Task: estimate the HSE06 (relaxed in HSE06) + transition-state theory with r2SCAN prefactors result for a-InGaZnO4 containing one V_O (cooling rate = 3 K/ps) (N = 168 atoms, sample 1) (remark: a learned potential made the glass; not checked against measurements; the highest saddle's energy is only estimated).
Answer: log10(D [cm²/s]) (q = +2, T = 100 °C) -21.3, log10(D [cm²/s]) (q = +2, T = 200 °C) -16.8, log10(D [cm²/s]) (q = +2, T = 300 °C) -13.9 and log10(D [cm²/s]) (q = +2, T = 400 °C) -12.0